Simulation summary

1. Zr2Te [Pnma]: DFT-HSE06 theoretical band gap 0.00 eV